Computed values

r2SCAN ΔSCF run on amorphous In-Ga-Zn-O (In:Ga:Zn = 2:1:2), In atom (neighbours O at 2.03, 2.04, 2.07 and 2.08 Å; nearest metal Ga at 3.01 Å; 2.4 Å from the defect) at an O vacancy (charge +2; the missing O was bonded to 2 In and 1 Zn; nearest metals In at 2.3 Å, In at 2.4 Å, Zn at 2.8 Å, In at 2.8 Å and In at 3.1 Å) (remark: not checked against measurements; a learned potential made the glass; without the cell's charged background, about 0.2 eV higher per unit of positive charge) finished: In 3d chemical shift in binding energy, referenced to the average of all In sites in the defect-free film = 0.37 eV
ωB97M-V//r2SCAN+rVV10 run on amorphous SiO2 with 4.1 OH per nm², reaction [C4H9O3P]H* + RuCp2 → [C4H9O3P]Ru(C5H5)* + CpH (RuCp2 = bis(cyclopentadienyl)ruthenium) at a full inhibitor layer of butylphosphonic acid (bound by BuPO3H2 + OH* → PC4H10O3* + H2O; 3.4 per nm²), less one molecule per cell,, 1.45 nm² cell (remark: not checked against measurements; one patch of a glass that a learned potential made; the slab has a lower form) finished: transition-state energy relative to the separated reactants = 1.41 eV, activation energy E_a referenced to the adsorbed state = 2.47 eV, reaction energy from the separated reactants to the adsorbed products = 0.16 eV, reaction energy from the separated reactants to the separated products = 1.66 eV
r2SCAN+rVV10 run on a free-standing (111) film of 6 cation layers cut from cubic (fluorite, Fm-3m) CeO2, bare (remark: not checked against measurements; the k-mesh can miss a band edge) finished: two-surface average ionization energy (IE) = 6.61 eV, electron affinity averaged over both surfaces = 4.48 eV, calculated E_g (counting any surface states) = 2.1 eV
HSE06 (partly with r2SCAN force constants) + T-matrix and Boltzmann transport run on rutile GeO2 (P42/mnm), In on Ge's site, charge -1, no free-carrier scattering, 1e20 defects/cm³, 300 K, relaxation-time approximation (remark: the same calculation in r2SCAN missed its lab check on dopants that give free carriers; the defect's scattering is probably a little low) finished: vibrational frequency below which modes carry 50% of the phonon heat flux = 3.8 THz, phonon mean free path ℓ at which the normalised accumulated κ is 50% = 65 nm
r2SCAN on r2SCAN+rVV10 geometries run on Mo(110), with half a layer of O in threefold hollows (2×1), surface Mo atom (bonded to O and 10 Mo, and to C of the adsorbate; 1.2 Å below the adsorbate-free surface's top heavy atom) beside intact adsorbed CO2, coverage 0.89 per nm² finished: ground-state Bader charge of Mo = 0.56 e, Q_Bader of Mo (final state, incl. core-hole charge) = 0.10 e
DFT-PBEsol run on AlN (aluminium nitride), point defect Cd(Al), q = -1 (remark: from a small supercell, whose images affect the defect strongly) finished: on-site spring constant k_min of cadmium in the most compliant direction = 13.1 eV/Å², on-site force constant of Cd along the intermediate principal axis = 13.4 eV/Å², largest eigenvalue of the on-site force-constant matrix of Cd = 13.4 eV/Å²
DFT-PBEsol run on wurtzite GaN with substitutional Mg (8.33% of cations) and substitutional O (8.33% of anions), σ = 0, single SQS configuration, Ga44Mg4N44O4 (remark: not checked against measurements) finished: static relative permittivity ε_r normal to c at constant strain = 9.98, c-axis static dielectric constant, strain-clamped = 11.23
r2SCAN+rVV10 run on slab model of the monoclinic ZrO2 (111) surface (P21/c, free-standing, 2 cation layers), nothing adsorbed on either face (remark: not checked against measurements; the k-mesh can miss a band edge) finished: two-surface average ionization energy (IE) = 7.09 eV, electron affinity averaged over both surfaces = 2.70 eV, calculated E_g (counting any surface states) = 4.4 eV